{"compound": "C22H20N4O6", "space_group": "P-1", "method": "r2SCAN+rVV10", "electron occupation of the 2p subshell per carbon atom": 2.7, "occupied C 2p band centre relative to the VBM [eV]": -4.83, "electron occupation of the 1s subshell per hydrogen atom": 0.6, "occupied H 1s band centre relative to the VBM [eV]": -5.60, "electron occupation of the 2p subshell per oxygen atom": 4.7, "occupied O 2p band centre relative to the VBM [eV]": -3.05}
{"compound": "La13Al2", "space_group": "P-1", "method": "r2SCAN meta-GGA", "electron occupation of the 5d subshell per lanthanum atom": 2.3, "occupied La 5d band center relative to the Fermi level [eV]": -1.01, "electron occupation of the 4f subshell per lanthanum atom": 0.1, "occupied La 4f band center relative to the Fermi level [eV]": -0.67, "electron occupation of the 3p subshell per aluminum atom": 2.0, "occupied Al 3p band center relative to the Fermi level [eV]": -1.40}
{"compound": "Hf2TiSe4", "space_group": "C2/m", "method": "r2SCAN meta-GGA", "electron occupation of the 5d subshell per hafnium atom": 3.0, "electron occupation of the 3d subshell per titanium atom": 2.9, "occupied Ti 3d band center relative to the Fermi level [eV]": -1.85, "electron occupation of the 4p subshell per selenium atom": 4.5, "occupied Se 4p band center relative to the Fermi level [eV]": -4.42}
{"compound": "KAgSe", "space_group": "P4/nmm", "method": "r2SCAN+rVV10", "electron occupation of the 3p subshell per potassium atom": 6.0, "occupied K 3p band centre relative to the VBM [eV]": -14.06, "electron occupation of the 4d subshell per silver atom": 9.9, "occupied Ag 4d band centre relative to the VBM [eV]": -3.57, "electron occupation of the 4p subshell per selenium atom": 5.1, "occupied Se 4p band centre relative to the VBM [eV]": -2.17}
{"compound": "Hf6BAs2", "space_group": "P-62m", "method": "r2SCAN meta-GGA", "electron occupation of the 5d subshell per hafnium atom": 3.1, "occupied Hf 5d band center relative to the Fermi level [eV]": -2.32, "electron occupation of the 2p subshell per boron atom": 2.6, "occupied B 2p band center relative to the Fermi level [eV]": -2.89, "electron occupation of the 4s subshell per arsenic atom": 1.4, "occupied As 4s band center relative to the Fermi level [eV]": -12.34}
{"compound": "LuTaO4 (lutetium tantalate)", "space_group": "P21/c", "method": "r2SCAN meta-GGA", "electron occupation of the 2p subshell per oxygen atom": 4.9, "occupied O 2p band centre relative to the VBM [eV]": -2.20}
{"compound": "Mn4NiPt5", "space_group": "Pmmm", "method": "r2SCAN meta-GGA", "electron occupation of the 3d subshell per manganese atom": 5.5, "occupied Mn 3d band center relative to the Fermi level [eV]": -3.29, "electron occupation of the 3d subshell per nickel atom": 8.7, "occupied Ni 3d band center relative to the Fermi level [eV]": -1.89, "electron occupation of the 5d subshell per platinum atom": 9.1, "occupied Pt 5d band center relative to the Fermi level [eV]": -3.63}
{"compound": "La2Rh3AgSn4", "space_group": "P-4m2", "method": "r2SCAN meta-GGA", "electron occupation of the 4d subshell per silver atom": 9.7, "occupied Ag 4d band center relative to the Fermi level [eV]": -5.42, "electron occupation of the 5s subshell per tin atom": 1.3, "occupied Sn 5s band center relative to the Fermi level [eV]": -7.76, "electron occupation of the 5p subshell per tin atom": 2.7, "occupied Sn 5p band center relative to the Fermi level [eV]": -2.83}
{"compound": "Sr5Ru4O15", "space_group": "P-3c1", "method": "r2SCAN meta-GGA", "electron occupation of the 4d subshell per ruthenium atom": 5.6, "occupied Ru 4d band centre relative to the VBM [eV]": -4.61, "electron occupation of the 2p subshell per oxygen atom": 5.0, "occupied O 2p band centre relative to the VBM [eV]": -3.35}
{"compound": "Sc9In2Al", "space_group": "P4/mmm", "method": "r2SCAN meta-GGA", "electron occupation of the 3p subshell per aluminum atom": 2.8, "occupied Al 3p band center relative to the Fermi level [eV]": -1.83}
{"compound": "Ca2Cu4AuGe3", "space_group": "P-4m2", "method": "r2SCAN meta-GGA", "electron occupation of the 3d subshell per copper atom": 9.7, "occupied Cu 3d band center relative to the Fermi level [eV]": -3.27, "electron occupation of the 5d subshell per gold atom": 9.7, "occupied Au 5d band center relative to the Fermi level [eV]": -5.03, "electron occupation of the 4s subshell per germanium atom": 1.6, "occupied Ge 4s band center relative to the Fermi level [eV]": -8.71}
{"compound": "CuZnTi(PO4)3", "space_group": "R3c", "method": "r2SCAN meta-GGA", "electron occupation of the 3p subshell per phosphorus atom": 1.0, "occupied P 3p band centre relative to the VBM [eV]": -5.27, "electron occupation of the 2p subshell per oxygen atom": 5.0, "occupied O 2p band centre relative to the VBM [eV]": -3.10}
{"compound": "Hf4NiSi", "space_group": "I422", "method": "r2SCAN meta-GGA", "electron occupation of the 5d subshell per hafnium atom": 3.1, "occupied Hf 5d band center relative to the Fermi level [eV]": -1.75, "electron occupation of the 3d subshell per nickel atom": 8.8, "occupied Ni 3d band center relative to the Fermi level [eV]": -2.36, "electron occupation of the 3p subshell per silicon atom": 3.1, "occupied Si 3p band center relative to the Fermi level [eV]": -3.23}
{"compound": "Y3Ir2In3", "space_group": "P-62m", "method": "r2SCAN meta-GGA", "electron occupation of the 4d subshell per yttrium atom": 2.1, "occupied Y 4d band center relative to the Fermi level [eV]": -2.42, "electron occupation of the 5d subshell per iridium atom": 8.2, "occupied Ir 5d band center relative to the Fermi level [eV]": -2.24, "electron occupation of the 5s subshell per indium atom": 1.1, "occupied In 5s band center relative to the Fermi level [eV]": -5.76}
{"compound": "V6AuAl", "space_group": "Pm-3", "method": "r2SCAN meta-GGA", "electron occupation of the 3d subshell per vanadium atom": 4.0, "occupied V 3d band center relative to the Fermi level [eV]": -1.50, "electron occupation of the 5d subshell per gold atom": 9.4, "occupied Au 5d band center relative to the Fermi level [eV]": -6.02, "electron occupation of the 3p subshell per aluminum atom": 2.7, "occupied Al 3p band center relative to the Fermi level [eV]": -2.78}
{"compound": "Cs4V2O3S4", "space_group": "Pnma", "method": "r2SCAN+rVV10", "electron occupation of the 5p subshell per cesium atom": 6.0, "occupied Cs 5p band centre relative to the VBM [eV]": -7.37, "electron occupation of the 3d subshell per vanadium atom": 3.3, "occupied V 3d band centre relative to the VBM [eV]": -3.03, "electron occupation of the 2p subshell per oxygen atom": 4.8, "occupied O 2p band centre relative to the VBM [eV]": -3.33}
{"compound": "In4S3", "space_group": "Pnnm", "method": "r2SCAN+rVV10", "electron occupation of the 5s subshell per indium atom": 1.2, "occupied In 5s band centre relative to the VBM [eV]": -4.61, "electron occupation of the 5p subshell per indium atom": 1.5, "electron occupation of the 3p subshell per sulfur atom": 4.6, "occupied S 3p band centre relative to the VBM [eV]": -3.14}
{"compound": "Cs4PdP2Se8", "space_group": "P21/c", "method": "r2SCAN+rVV10", "electron occupation of the 5p subshell per cesium atom": 6.0, "occupied Cs 5p band centre relative to the VBM [eV]": -8.02, "electron occupation of the 4d subshell per palladium atom": 9.0, "occupied Pd 4d band centre relative to the VBM [eV]": -2.35, "electron occupation of the 3p subshell per phosphorus atom": 2.9, "electron occupation of the 4p subshell per selenium atom": 4.6}
{"compound": "Ba2TeBr2F", "space_group": "Ibam", "method": "r2SCAN+rVV10", "electron occupation of the 4p subshell per bromine atom": 5.7, "occupied Br 4p band center relative to the Fermi level [eV]": -3.02, "electron occupation of the 2p subshell per fluorine atom": 5.7, "occupied F 2p band center relative to the Fermi level [eV]": -5.12}
{"compound": "ScPd", "space_group": "Cmcm", "method": "r2SCAN meta-GGA", "electron occupation of the 3d subshell per scandium atom": 1.7, "occupied Sc 3d band center relative to the Fermi level [eV]": -2.16, "electron occupation of the 4d subshell per palladium atom": 9.3, "occupied Pd 4d band center relative to the Fermi level [eV]": -3.61}
{"compound": "FePdSb6", "space_group": "C2/m", "method": "r2SCAN meta-GGA", "electron occupation of the 5p subshell per antimony atom": 3.3, "occupied Sb 5p band center relative to the Fermi level [eV]": -3.20}
{"compound": "CoNiCuSi", "space_group": "F-43m", "method": "r2SCAN meta-GGA", "electron occupation of the 3p subshell per silicon atom": 3.2, "occupied Si 3p band center relative to the Fermi level [eV]": -4.94}
{"compound": "Mn2NiZn9", "space_group": "P-1", "method": "r2SCAN meta-GGA", "electron occupation of the 3d subshell per manganese atom": 5.8, "occupied Mn 3d band center relative to the Fermi level [eV]": -2.99, "electron occupation of the 3d subshell per nickel atom": 9.1, "occupied Ni 3d band center relative to the Fermi level [eV]": -1.78, "electron occupation of the 3d subshell per zinc atom": 10, "occupied Zn 3d band center relative to the Fermi level [eV]": -7.87}
{"compound": "KIn2CrCl6", "space_group": "P21/c", "method": "r2SCAN+U+rVV10", "electron occupation of the 3p subshell per potassium atom": 6.0, "occupied K 3p band centre relative to the VBM [eV]": -12.95, "electron occupation of the 5s subshell per indium atom": 1.9, "occupied In 5s band centre relative to the VBM [eV]": -1.99, "electron occupation of the 5p subshell per indium atom": 0.8, "electron occupation of the 3d subshell per chromium atom": 4.4}
{"compound": "TaNb2Mn", "space_group": "P4/mmm", "method": "r2SCAN meta-GGA", "electron occupation of the 5d subshell per tantalum atom": 4.0, "occupied Ta 5d band center relative to the Fermi level [eV]": -1.82, "electron occupation of the 4d subshell per niobium atom": 4.3, "occupied Nb 4d band center relative to the Fermi level [eV]": -1.96, "electron occupation of the 3d subshell per manganese atom": 5.7, "occupied Mn 3d band center relative to the Fermi level [eV]": -2.12}
{"compound": "RbCrOsO6", "space_group": "P312", "method": "r2SCAN meta-GGA", "electron occupation of the 2p subshell per oxygen atom": 4.8, "occupied O 2p band centre relative to the VBM [eV]": -3.80}
{"compound": "Zr3Ni", "space_group": "P4/mmm", "method": "r2SCAN meta-GGA", "electron occupation of the 4d subshell per zirconium atom": 3.1, "occupied Zr 4d band center relative to the Fermi level [eV]": -1.62, "electron occupation of the 3d subshell per nickel atom": 8.8, "occupied Ni 3d band center relative to the Fermi level [eV]": -2.16}
{"compound": "CuAuSn3", "space_group": "P-1", "method": "r2SCAN meta-GGA", "electron occupation of the 3d subshell per copper atom": 9.7, "occupied Cu 3d band center relative to the Fermi level [eV]": -3.47, "electron occupation of the 5d subshell per gold atom": 9.6, "occupied Au 5d band center relative to the Fermi level [eV]": -4.92, "electron occupation of the 5s subshell per tin atom": 1.7, "occupied Sn 5s band center relative to the Fermi level [eV]": -6.81}
{"compound": "Ca2Ir3PdGe4", "space_group": "P-4m2", "method": "r2SCAN meta-GGA", "electron occupation of the 5d subshell per iridium atom": 8.2, "occupied Ir 5d band center relative to the Fermi level [eV]": -3.07, "electron occupation of the 4d subshell per palladium atom": 9.3, "occupied Pd 4d band center relative to the Fermi level [eV]": -3.93, "electron occupation of the 4s subshell per germanium atom": 1.5, "occupied Ge 4s band center relative to the Fermi level [eV]": -9.43}
{"compound": "Yb2S3 (ytterbium(III) sulfide)", "space_group": "Pnma", "method": "r2SCAN meta-GGA", "electron occupation of the 5d subshell per ytterbium atom": 1.9, "electron occupation of the 4f subshell per ytterbium atom": 13.3, "occupied Yb 4f band center relative to the Fermi level [eV]": -1.52, "electron occupation of the 3p subshell per sulfur atom": 4.6, "occupied S 3p band center relative to the Fermi level [eV]": -2.25}
{"compound": "Ra2FePuO6", "space_group": "Fm-3m", "method": "r2SCAN+U", "electron occupation of the 2p subshell per oxygen atom": 5.0, "occupied O 2p band centre relative to the VBM [eV]": -2.09}
{"compound": "Ag(NH3)Br", "space_group": "P21/m", "method": "r2SCAN+rVV10", "electron occupation of the 4p subshell per bromine atom": 5.6, "occupied Br 4p band centre relative to the VBM [eV]": -2.18}